When the band of the torsion of OH bonded to Si (one mode per cell) at the reacting site before the step O-HfCl3* + HCOOH → O-HfCl2(O2CH)* + HCl (earlier: HfCl4 binds at O-H and loses Cl as HCl) on (101)-oriented alpha-cristobalite SiO₂ with 4.9 Q3 Si-OH surface sites per nm² (1.6 nm² cell) is calculated with r2SCAN+rVV10 (remark: such values missed their lab check in r2SCAN+rVV10), the harm. freq. is 509 cm^-1 and the vibrational wavenumber in the harmonic approximation with hydrogen exchanged for deuterium is 369 cm^-1.